We ran scalar-relativistic r2SCAN on an isolated pair of neutral P and K atoms (lowest electronic state found, head-on collision, by centre-of-mass energy) (remark: not checked against measurements) and found that its distance of closest approach at 1000 eV is 0.4372 Å and its distance of closest approach at 3000 eV is 0.2761 Å. We ran optB88-vdW//rev-vdW-DF2 on NH adsorbed on the Co/Si-terminated CoSi₂(110) surface (remark: the same calculation in rev-vdW-DF2 missed its lab check) and found that its energy of formation from NH₃(g) and H₂(g) is -0.75 eV. When an O atom (neighbours Ga at 1.86 Å (which has 4 O), Zn at 1.96 Å (4 O), In at 2.22 Å (6 O), In at 2.41 Å (6 O)) in a-InGaZnO (In:Ga:Zn = 5:1:3) (sample 4, generated by quenching, no defect introduced) is calculated with LAK ΔSCF on r2SCAN geometries (remark: not checked against measurements; a learned potential made the glass), the ΔBE(O 1s) relative to the O mean in the defect-free film is 0.15 eV. We ran harmonic transition-state theory on optB88-vdW//rev-vdW-DF2 on the reaction CH3C(C)CHC(CH3)CHO* → CH3C(C)CC(CH3)CHO* + H* on Ru(10-11) (remark: the same calculation in rev-vdW-DF2 missed its lab check on barriers) and found that its log10 of the forward rate coefficient in s⁻¹ at 200 °C is 6.3, its log10 of the forward rate coefficient in s⁻¹ at 300 °C is 7.6, its log10 of the forward rate coefficient in s⁻¹ at 400 °C is 8.4 and its log10 of the site-normalized backward rate constant in s⁻¹ at unit coverages, 300 °C is 5.0.